DFT results

A surface Ru atom (bonded to 6 Al and 4 Ru, and to O and C of the adsorbate; 0.1 Å above the adsorbate-free surface's top heavy atom; one of 3 alike) beside intact adsorbed tricarbonyl(1,3-cyclohexadiene)ruthenium on pristine RuAl (110) facet (surface coverage 1.00 nm⁻²) was studied in r2SCAN+rVV10, where its smallest bond length d(Ru–Al) equals 2.57 Å, its longest Ru-Al bond distance equals 2.66 Å, its Ru-Ru bond length (min) equals 2.92 Å, its maximum bond distance r_max(Ru–Ru) equals 3.04 Å, its length of the Ru-O bond to the adsorbed species equals 2.19 Å and its length of the Ru-C bond to the adsorbed species equals 2.20 Å.